{"formula": "the gas-phase silylation Mo(N(CH3)2)4 + SiH2Cl2 → Mo(N(CH3)2)3(SiHCl2) + HN(CH3)2", "xc": "r²SCAN-D4//ωB97X-D3(BJ)", "remark": "not checked against measurements; part of the path wasn't followed, so the barrier may be higher", "relative enthalpy ΔH of the singlet TS in step 1 of 2 at 298 K (separated reactants as zero) [kJ mol⁻¹]": 67.8}
{"formula": "vapour-phase ligand metathesis Pt(CH3)2(1,5-C8H12) + SiH2I2 → Pt(CH3)I(1,5-C8H12) + SiH2ICH3", "case": "cod: 1,5-cyclooctadiene", "xc": "r²SCAN-D4//ωB97X-D3(BJ)", "remark": "not checked against measurements; part of the path wasn't followed, so the barrier may be higher", "relative enthalpy ΔH of the singlet TS in step 1 of 2 at 298 K (separated reactants as zero) [kJ mol⁻¹]": 83.0}
{"formula": "the gas-phase ligand exchange Ti(CH3)2Cp2 + AlH3 → TiH(CH3)2Cp + AlH2Cp", "xc": "PW6B95-D3(BJ)//ωB97X-D3(BJ)", "remark": "not checked against measurements", "relative enthalpy ΔH of the singlet TS in step 2 of 2 at 298 K (separated reactants as zero) [kJ mol⁻¹]": 10.0}
{"formula": "gas-phase proton-transfer reaction PtF6 + CH3OH → Pt(CH3O)F5 + HF", "xc": "PW6B95-D3(BJ)//ωB97X-D3(BJ)", "remark": "the same calculation in ωB97M-V missed its lab check on activation energies; strong spin-orbit coupling is left out", "enthalpy of the transition state at 298 K relative to the separated reactants for step 1 of 2 on the triplet pathway [kJ mol⁻¹]": -53.2}
{"formula": "gas-phase reaction Mo(N(CH3)2)4 + cyclo[OSiH2OSiH2] → Mo(OSiH2OSiH2N(CH3)2)(N(CH3)2)3", "case": "second reactant: a molecular model of a siloxane ring of two Si; surface modeled: silica", "xc": "ωB97M-V//ωB97X-D3(BJ)", "remark": "not checked against measurements; part of the path wasn't followed, so the barrier may be higher", "relative enthalpy ΔH of the singlet TS in step 2 of 2 at 298 K (separated reactants as zero) [kJ mol⁻¹]": -72.5}
{"formula": "homogeneous gas reaction HfF4 + SiF2 → Hf(SiF3)F3 (bond insertion)", "xc": "ωB97M-V//ωB97X-D3(BJ)", "remark": "this method missed its lab check on activation energies; a lower saddle may exist; part of the path wasn't followed, so the barrier may be higher; a far lower saddle may exist", "relative enthalpy ΔH of the singlet TS in step 2 of 2 at 298 K (separated reactants as zero) [kJ mol⁻¹]": -5.4}
{"formula": "exchange reaction RuCl4(g) + Al(C2H5)3(g) → Ru(C2H5)Cl3(g) + Al(C2H5)2Cl(g)", "xc": "PBE0-D3(BJ)//ωB97X-D3(BJ) (ωB97X-V for some structures)", "remark": "not checked against measurements; a ground state's spin is unsure; part of the path wasn't followed, so the barrier may be higher", "ΔH‡ (298 K, singlet, vs. separated reactants) [kJ mol⁻¹]": -38.1}
{"formula": "exchange reaction WO(CH3)Cl3(g) + Al(CH3)3(g) → WO(CH3)2Cl2(g) + Al(CH3)2Cl(g)", "xc": "r²SCAN-D4//ωB97X-D3(BJ)", "remark": "not checked against measurements; DFT didn't confirm the whole path", "relative enthalpy ΔH of the singlet TS in step 2 of 2 at 298 K (separated reactants as zero) [kJ mol⁻¹]": -24.8}
{"formula": "exchange reaction W(CH3)3Br2(g) + Al(CH3)3(g) → W(CH3)4Br(g) + Al(CH3)2Br(g)", "xc": "r²SCAN-D4//ωB97X-D3(BJ)", "remark": "not checked against measurements; strong spin-orbit coupling is left out", "relative enthalpy of the transition state at 298 K, doublet path, step 1/2, versus separated reactants [kJ mol⁻¹]": -8.9}
{"formula": "the gas-phase ligand exchange PtH2(MeCp)(CH3) + AlH3 → PtH3(MeCp) + AlH2(CH3)", "xc": "ωB97M-V//ωB97X-D3(BJ)", "remark": "not checked against measurements; part of the path wasn't followed, so the barrier may be higher", "relative enthalpy ΔH of the singlet TS in step 1 of 2 at 298 K (separated reactants as zero) [kJ mol⁻¹]": 25.8}
{"formula": "exchange reaction BBr3(g) + TiCl4(g) → BBr2Cl(g) + TiBrCl3(g)", "xc": "PW6B95-D3(BJ)//ωB97X-D3(BJ)", "remark": "not checked against measurements", "relative enthalpy ΔH of the singlet TS in step 1 of 2 at 298 K (separated reactants as zero) [kJ mol⁻¹]": 29.5}
{"formula": "gas-phase silylation Cu(dmap)2 + SiHCl3 → Cu(SiCl3)(dmap) + Hdmap", "case": "Hdmap: 1-dimethylamino-2-propanol, dmap: 1-dimethylamino-2-propoxide", "xc": "r²SCAN-D4//ωB97X-D3(BJ)", "remark": "not checked against measurements", "relative enthalpy of the transition state at 298 K, doublet path, step 2/2, versus separated reactants [kJ mol⁻¹]": 28.8}
{"formula": "the gas-phase silylation Rh(acac)(cod) + SiH2Cl2 → Rh(SiHCl2)(cod) + Hacac", "case": "Hacac: acetylacetone (enol), acac: acetylacetonate, cod: 1,5-cyclooctadiene", "xc": "r²SCAN-D4//ωB97X-D3(BJ)", "remark": "not checked against measurements", "relative enthalpy ΔH of the singlet TS in step 2 of 2 at 298 K (separated reactants as zero) [kJ mol⁻¹]": 54.6}
{"formula": "gas-phase ligand exchange Ni(EtCp)2 + AlCl3 → Ni(EtCp)Cl + Al(EtCp)Cl2", "xc": "r²SCAN-D4//ωB97X-D3(BJ)", "remark": "not checked against measurements", "enthalpy of the transition state at 298 K relative to the separated reactants for step 1 of 2 on the triplet pathway [kJ mol⁻¹]": -40.4}
{"formula": "exchange reaction MoO2Br2(g) + TiCl4(g) → MoO2BrCl(g) + TiBrCl3(g)", "xc": "PBE0-D3(BJ)//ωB97X-D3(BJ)", "remark": "not checked against measurements; a lower saddle may exist", "relative enthalpy ΔH of the singlet TS in step 2 of 2 at 298 K (separated reactants as zero) [kJ mol⁻¹]": 24.1}
{"formula": "the gas-phase ligand exchange SiCl(CH3)3 + SiCl(CH3)3 → SiCl2(CH3)2 + Si(CH3)4", "xc": "ωB97M-V//ωB97X-D3(BJ)", "remark": "not checked against measurements; one step's saddle wasn't found in DFT", "relative enthalpy ΔH of the singlet TS in step 1 of 2 at 298 K (separated reactants as zero) [kJ mol⁻¹]": 224.0}